| Crystal | Space group | Theory | Result |
|---|---|---|---|
| ScCuSn | F-43m, No. 216 | DFT (r2SCAN) | mass density 6.34 g/cm3; energy above the convex hull of competing phases -134 meV atom⁻¹; cohesion energy 4.33 eV per atom; density of states at the Fermi energy 0.14 per eV per atom |
| NdAg3As | P4/nmm, No. 129 | BEEF-vdW | mass density 7.75 g/cm3; density of states at the Fermi energy 0.30 per eV per atom |